- β-Si3N4 in P63/m, face: (1 0 0): a search for surface states (r²SCAN) calculated combined extension of occupied and unoccupied surface states into the gap 4.27 eV, calculated in-gap extent of occupied surface states above the bulk VBM 0.76 eV, calculated band gap narrowing due to unoccupied surface states 3.51 eV
- silver zinc fluoride (Ag<sub>3</sub>ZnF<sub>6</sub>) in P2<sub>1</sub>/c, face: (0 1 0), atoms: as cut: a search for surface states (r²SCAN) calculated combined extension of occupied and unoccupied surface states into the gap 0.21 eV, calculated in-gap extent of occupied surface states above the bulk VBM 0.11 eV, calculated band gap narrowing due to unoccupied surface states 0.10 eV
- MgAl<sub>2</sub>GeN<sub>4</sub> in Pc: a search for surface states (r²SCAN) calculated combined extension of occupied and unoccupied surface states into the gap 1.09 eV, calculated in-gap extent of occupied surface states above the bulk VBM 0.51 eV, calculated band gap narrowing due to unoccupied surface states 0.58 eV
- kesterite-type Cu<sub>2</sub>MgSnSe<sub>4</sub>: a search for surface states (r²SCAN) (remark: a learned potential puts a cut that couldn't be used 0.07 J/m² lower) calculated combined extension of occupied and unoccupied surface states into the gap 0.27 eV
- B3 AlAs, face: (1 1 0), atoms: as cut: a search for surface states (r²SCAN) calculated combined extension of occupied and unoccupied surface states into the gap 0.75 eV, calculated in-gap extent of occupied surface states above the bulk VBM 0.18 eV, calculated band gap narrowing due to unoccupied surface states 0.56 eV
- tin tungsten oxide (Sn<sub>3</sub>WO<sub>6</sub>) in R-3: a search for surface states (r²SCAN) (remark: a learned potential puts a cut that couldn't be used 0.21 J/m² lower) calculated combined extension of occupied and unoccupied surface states into the gap 0.00 eV, calculated in-gap extent of occupied surface states above the bulk VBM 0.00 eV, calculated band gap narrowing due to unoccupied surface states 0.00 eV
- Ag2CdSnTe3S in P1: a search for surface states (r²SCAN+rVV10) (remark: a learned potential puts a cut that couldn't be used 0.09 J/m² lower; a narrow gap among heavy atoms, without spin-orbit coupling) calculated combined extension of occupied and unoccupied surface states into the gap 0.16 eV, calculated in-gap extent of occupied surface states above the bulk VBM 0.16 eV, calculated band gap narrowing due to unoccupied surface states 0.00 eV
- chalcopyrite MgSiP<sub>2</sub> in I-42d, face: (1 0 2): a search for surface states (r²SCAN+rVV10) calculated combined extension of occupied and unoccupied surface states into the gap 0.60 eV, calculated in-gap extent of occupied surface states above the bulk VBM 0.28 eV, calculated band gap narrowing due to unoccupied surface states 0.33 eV
- RaSrTi2O6 in P4/mmm, face: (1 0 0): a search for surface states (r²SCAN) calculated combined extension of occupied and unoccupied surface states into the gap 1.40 eV, calculated in-gap extent of occupied surface states above the bulk VBM 1.23 eV, calculated band gap narrowing due to unoccupied surface states 0.18 eV
- BaMg<sub>3</sub>GeN<sub>4</sub> in P-1: a search for surface states (r²SCAN) (remark: may differ on a face or cut of like energy) calculated combined extension of occupied and unoccupied surface states into the gap 1.27 eV, calculated in-gap extent of occupied surface states above the bulk VBM 0.22 eV, calculated band gap narrowing due to unoccupied surface states 1.05 eV
- Y<sub>2</sub>Ge<sub>2</sub>O<sub>7</sub> in P4<sub>1</sub>2<sub>1</sub>2, face: (0 0 1), atoms: as cut: a search for surface states (r²SCAN) calculated combined extension of occupied and unoccupied surface states into the gap 4.53 eV, calculated in-gap extent of occupied surface states above the bulk VBM 0.63 eV, calculated band gap narrowing due to unoccupied surface states 3.89 eV
- cadmium beryllium sulfide (Cd<sub>3</sub>BeS<sub>4</sub>) in I-42m, face: (1 0 2), atoms: as cut: a search for surface states (r²SCAN) calculated combined extension of occupied and unoccupied surface states into the gap 0.30 eV, calculated in-gap extent of occupied surface states above the bulk VBM 0.03 eV, calculated band gap narrowing due to unoccupied surface states 0.27 eV
- magnesium tin oxide (Mg<sub>2</sub>SnO<sub>4</sub>) in Pbam, face: (1 1 1): a search for surface states (r²SCAN) calculated combined extension of occupied and unoccupied surface states into the gap 0.89 eV, calculated in-gap extent of occupied surface states above the bulk VBM 0.25 eV, calculated band gap narrowing due to unoccupied surface states 0.64 eV
- orthorhombic CaZrO<sub>3</sub>, face: (0 0 1): a search for surface states (r²SCAN) calculated combined extension of occupied and unoccupied surface states into the gap 0.21 eV, calculated in-gap extent of occupied surface states above the bulk VBM 0.21 eV, calculated band gap narrowing due to unoccupied surface states 0.00 eV
- GaAlAsP in I2<sub>1</sub>2<sub>1</sub>2<sub>1</sub>, face: (1 0 2): a search for surface states (r²SCAN) calculated combined extension of occupied and unoccupied surface states into the gap 0.43 eV, calculated in-gap extent of occupied surface states above the bulk VBM 0.00 eV, calculated band gap narrowing due to unoccupied surface states 0.43 eV
- Ag<sub>2</sub>HgGeSe<sub>2</sub>S<sub>2</sub> in Pc: a search for surface states (r²SCAN) calculated combined extension of occupied and unoccupied surface states into the gap 0.12 eV, calculated in-gap extent of occupied surface states above the bulk VBM 0.12 eV, calculated band gap narrowing due to unoccupied surface states 0.00 eV